{"compound": "Ag2Zn2AlGaTe6", "space_group": "#1", "method": "r²SCAN", "remark": "without LO-TO splitting", "highest zone-center phonon [cm⁻¹]": 324}
{"compound": "AgAsO3", "space_group": "#12", "method": "r²SCAN", "electron effective mass [electron masses]": 0.28}
{"compound": "Hg2ZnSSe2", "space_group": "P3m1", "method": "HSE06", "volume [Å³ per atom]": 26.1}
{"compound": "Ta2W4Mo", "space_group": "#166", "system": "uniaxial strain ∥ [0001]: +0.8%", "method": "HSE06", "volume [Å³ per atom]": 16.3}